DFT results

Task: estimate the GGA-PBE result for an ultrathin sheet of BiSbSeTe₂ (uniaxial strain of -1.5% parallel to the shortest primitive vector).
Answer: electron affinity 4.3 eV

Task: estimate the GGA-PBEsol result for an ultrathin sheet of BiSbTe₃.
Answer: electron affinity 4.4 eV

Task: estimate the RPBE result for a sheet of Ba3ICl5 (remark: doubtful).
Answer: electron affinity 1.4 eV

Task: estimate the GGA-PBE result for an ultrathin sheet of CdF₂.
Answer: electron affinity 4.9 eV

Q: What does r²SCAN give for an ultrathin sheet of PtS₂?
A: The electron affinity is 4.6 eV.

Q: What does HSE06@PBE give for an ultrathin sheet of MoO₃ (ε_biax = +1% in plane)?
A: The electron affinity is 6.2 eV.

Task: estimate the GGA-PBE result for an ultrathin sheet of ordered W₀.₅Mo₀.₅SSe (remark: doubtful).
Answer: electron affinity 3.7 eV

Task: estimate the rSCAN result for an ultrathin sheet of CdSnTe₂ (remark: doubtful).
Answer: electron affinity 4.0 eV

Task: estimate the GGA-PBEsol result for an ultrathin sheet of PdSeO₃.
Answer: electron affinity 4.1 eV

Task: estimate the GGA-PBEsol result for an ultrathin sheet of Sn₂TiS₆ (ε_biax = +0.75% in plane).
Answer: electron affinity 5.9 eV

Q: What does GGA-PBEsol give for an ultrathin sheet of Sn₂CO₂?
A: The electron affinity is 6.2 eV.

Q: What does HSEsol give for an ultrathin sheet of In₂BiSbTe₆ (remark: doubtful)?
A: The electron affinity is 5.2 eV.